gaseous CoBr(CO), name: bromo(carbonyl)cobalt / ωB97X-D3(BJ) / Co–Br separation: 2.278 Å / Co–C separation: 1.826 Å / ∠Br–Co–C: 180 °
gaseous CoBr3 / PBE0-D3(BJ) / Co-Br bond length (central atom to ligand): 2.223 Å / q_IAO of the central Co: 1.24 e / central-atom Co charge from Bader charge analysis: 1.17 e
gaseous CoBr(CO)3⁻, doublet, anion of: bromotricarbonylcobalt / ωB97X-D3(BJ) / Co–Br separation: 2.424 Å / minimum center–ligand bond length r(Co–C): 1.795 Å / maximum centre-to-ligand Co–C distance: 1.817 Å / ∠Br–Co–C: 112 ° / C-Co-C bond angle (min.): 100 ° / largest ∠C–Co–C: 119 °